| compound | system | theory | remark | solute binding energy at the most stable site relative to a substitutional site in bulk Ir, negative if bound [eV] |
|---|---|---|---|---|
| Ir (fcc) sigma-9 (221)[1-10] symmetric tilt boundary containing Ru | one solute atom per 0.89 nm² | r2SCAN | this method missed its lab check | -0.06 |